amorphous InGaZnO4 of low density (4.75 g/cm³), O atom (bonded to 1 In and 3 Zn; 3.70 Å from the defect) at an O vacancy (charge 0; the missing O was bonded to 2 Ga and 1 Zn; nearest metals Ga at 2.1 Å, Ga at 2.4 Å, Zn at 2.6 Å, In at 3.6 Å and In at 3.6 Å) by HSE06 on r2SCAN geometries (remark: such values missed their lab check; a learned potential made the glass) => ¹⁷O quadrupolar coupling constant C_Q 3.86 MHz
bare Ru(0001), C atom (bonded to 3 H and C; one of 4 alike) of intact adsorbed SiH3(NiPr2), coverage 0.99 per nm² by PBEsol ΔSCF on r2SCAN+rVV10 geometries (remark: not checked against measurements; at best metastable, as a reacted form is lower) => C 1s XPS chemical shift vs. C bonded to 3 H and C in SiH<sub>3</sub>(NiPr<sub>2</sub>) vapor with the adsorbate-free substrate's work function added -1.13 eV
Zn on Sn's site in free-standing monolayer 1T-SnS2 by DFT-HSE06 (remark: not checked against measurements) => formation energy when neutral (from hcp Zn and α-Sn) 1.41 eV
amorphous In-Ga-Zn-O (In:Ga:Zn = 1:1:2), Zn atom (neighbours O at 1.90, 1.94, 1.98 and 2.07 Å; nearest metal Zn at 2.92 Å), pristine structure from quench run 2 by r2SCAN ΔSCF (remark: not checked against measurements; a learned potential made the glass) => Zn 2p chemical shift in binding energy, referenced to the average of all Zn sites in the defect-free film -0.52 eV
an isolated pair of neutral Ar and Cd atoms, lowest electronic state found, head-on collision, by centre-of-mass energy by scalar-relativistic r2SCAN (remark: not checked against measurements) => distance of closest approach at 1000 eV 0.583 angstrom, distance of closest approach at 3000 eV 0.3948 angstrom
amorphous In-Ga-Zn-O (In:Ga:Zn = 5:1:6), O atom (bonded to 1 In and 3 Zn; 3.73 Å from the defect) at interstitial H (charge -1; as a hydroxyl; nearest metals Zn at 2.4 Å, Ga at 2.5 Å, Zn at 2.6 Å, In at 2.8 Å and In at 3.0 Å) by LAK on r2SCAN geometries (remark: such values missed their lab check; a learned potential made the glass; it may ionize in a larger cell; metals trap two of the electrons, and in HSE06 such forms are almost never as stable as charge +1; the sign means little, as η is near 1) => ¹⁷O quadrupolar coupling constant C_Q -2.47 MHz
tetragonal Hf<sub>0.5</sub>Zr<sub>0.5</sub>O<sub>2</sub>:Ce (P42/nmc, Ce at 6.25% of cations), lattice-matched to the polar phase's (001) plane under -1% biaxial strain, own minimum-energy orientation, cation disorder from a single Hf<sub>15</sub>Zr<sub>15</sub>Ce<sub>2</sub>O<sub>64</sub> SQS by r2SCAN+rVV10 => mean net Bader charge of Ce 2.42 e, mean net Bader charge of Hf 2.73 e, mean net Bader charge of Zr 2.70 e, mean net Bader charge of O -1.35 e
amorphous SiO2 with 4.1 OH per nm², isopropoxodimethylaluminium adsorbed on a full inhibitor layer of bis(dimethylamino)dimethylsilane (bound by SiMe2(NMe2)2 + H* → SiC4H12N* + C2H7N; 2.1 per nm²), less one molecule per cell,, 1.45 nm² cell, gas at 10 Pa by transition-state theory on rev-vdW-DF2//r2SCAN+rVV10 (remark: not checked against measurements; one patch of a glass that a learned potential made; the reference layer relaxed to a lower form; the slab has a lower form; with estimated vibrations) => log10 θ<sub>mol</sub>,eq (fractional, non-reactive) at 250 °C -1.9